## interstitial O near the interface of amorphous HfO2 on amorphous In2O3, 1.4 Å into the amorphous In2O3 from interface 1, bonded to 2 In + 1 O at charge +2, bonded to 4 In at charge -2
DFT-r2SCAN results
remark: one site in one model; one charge is only metastable; the glass itself may hold the carrier; not converged with the cell's size; the same calculation in HSE06 missed its lab check
thermodynamic charge-state transition energy (0/-1) measured from the valence band top of amorphous In$_{2}$O$_{3}$: 1.23 eV